formula  symmetry  system  functional  result  experiment
GaIn$_{6}$N$_{7}$  No. 146  uniaxial strain ∥ [1$\bar{1}$00]: +1.2%  GFN1-xTB (tight binding)  energy relative to the unstrained cell 0.680 meV/atom; uniaxial stress, positive in tension 1.105 GPa  -
AlFe$_{2}$Nb  No. 123  -  r2SCAN  lowest optical phonon at the zone centre (negative if imaginary) 177.5 cm⁻¹  -
Lu$_{2}$Pd$_{3}$Pt$_{3}$  No. 47  -  PBEsol  volume 16.3 Å³ per atom  -
Hf4Zr4Mo3WIr4  P-43m  -  r2SCAN  volume 17.7 Å³ per atom  -
α-W  -  -  r2SCAN  density of states within about 0.2 eV of the Fermi level 0.394 states/eV per atom; mean Fermi velocity 8.470 10⁵ m/s; shear modulus (Hill average) 160.9 GPa; Young's modulus (Hill average) 413.5 GPa; elastic constant C11 554.2 GPa; elastic constant C12 203.3 GPa  shear modulus = 161 GPa (bcc), Young's modulus = 411 GPa (isotropic), C11 = 501 GPa (cubic, single crystal, 293 K), C12 = 204.4 GPa (bcc, 298 K)
AsBiO$_{4}$  No. 141  -  PBEsol  static dielectric constant 23.3  -
AgAuGa$_{2}$O$_{4}$  No. 5  -  MACE-MPA-0+D3(BJ) (machine-learned potential)  volume 16.1 Å³ per atom  -
Pb$_{3}$S$_{5}$Zn$_{2}$  No. 139  -  HISS+SOC  volume 23.0 Å³ per atom  -